Computed values

According to r2SCAN+U+rVV10, Mn12F23 (space group Imm2) has a net magnetic moment of 0.26 μB per atom.